amorphous In-Ga-Zn-O (In:Ga:Zn = 3:1:1), In atom (neighbours O at 2.05, 2.08, 2.09 and 2.22 Å; H at 2.02 Å; nearest metal Zn at 3.15 Å; 2.02 Å from the defect) at an O vacancy holding one H (charge +1; as H on metal; the missing O was bonded to 4 In; nearest metals In at 2.1 Å, In at 2.3 Å, In at 2.3 Å, In at 2.5 Å and In at 3.1 Å) by r2SCAN ΔSCF (remark: not checked against measurements; a learned potential made the glass; without the cell's charged background, about 0.2 eV higher per unit of positive charge) → In 3d chemical shift in binding energy, referenced to the average of all In sites in the defect-free film 0.17 eV
amorphous In-Zn-O with In:Zn = 5:1, In atom (with a share of the trapped electrons; neighbours O at 2.20, 2.21, 2.23, 2.25 and 2.25 Å; nearest metal In at 2.78 Å; 2.31 Å from the defect) at interstitial H (charge -1; as a hydroxyl; nearest metals Zn at 2.2 Å, In at 2.3 Å, In at 2.6 Å, In at 2.8 Å and In at 3.4 Å) by r2SCAN ΔSCF (remark: not checked against measurements; a learned potential made the glass; it may ionize in a larger cell; metals trap two of the electrons, and in HSE06 such forms are almost never as stable as charge +1; without the cell's charged background, about 0.2 eV higher per unit of positive charge) → In 3d chemical shift in binding energy, referenced to the average of all In sites in the defect-free film -0.38 eV
amorphous In-Zn-O with In:Zn = 1:2, nearest metal to an H on metal at interstitial H (charge -1) by HSE06 ΔSCF on r2SCAN geometries (remark: not checked against measurements; a learned potential made the glass; without the cell's charged background, about 0.2 eV higher per unit of positive charge; most sites probably have a lower form) → average In 3d binding energy shift for 4 sites occupied by In, with respect to the In average in the defect-free film -0.18 eV, lowest In 3d chemical shift from the mean indium binding energy in the defect-free film (4 sites where the atom is indium) -0.33 eV, maximum ΔE_B(In 3d) over 4 In-occupied sites, referenced to the mean for In in the defect-free film 0.11 eV